First-principles data

compound, case, functional, remark, result
GaCl3 adsorbed on bare anatase TiO2(101), "coverage 0.86 per nm², intact", r2SCAN+rVV10, -, net QTAIM charge of the adsorbate -0.03 e; vacuum level shift ΔE_vac due to adsorption 0.65 eV
HN(CH3)2 adsorbed on Si-terminated IrSi(011) (axes b < a < c), -, detailed balance with unit sticking on r2SCAN+rVV10//rev-vdW-DF2, the same calculation in rev-vdW-DF2 missed its lab check on binding energies, base-10 logarithm of the desorption rate constant in s⁻¹ at 200 °C -2.9; base-10 logarithm of the desorption rate constant in s⁻¹ at 300 °C 0.5; base-10 logarithm of the desorption rate constant in s⁻¹ at 400 °C 2.9